Computed values

| Compound | Space group | Theory | max-to-min anisotropy ratio of the phonon thermal conductivity at room temperature from HSE06 BTE calculations | Smallest eigenvalue of κ$_{lat}$ (HSE06, phonon BTE, T = 300 K) [W/(m K)] | Mean ratio of phonon linewidth to phonon frequency at room temperature from the Boltzmann equation with HSE06 force constants [%] | Average κ$_L$ at room temperature (HSE06, BTE) [W/(m K)] | Average lattice thermal conductivity at room temperature for a grain size of 20 nm (HSE06) [W/(m K)] |
|---|---|---|---|---|---|---|---|
| Be2PN3 | Cc | Boltzmann equation in the hybrid HSE06 | 1.38 | 125.62 | 0.16 | 145.27 | 22.7 |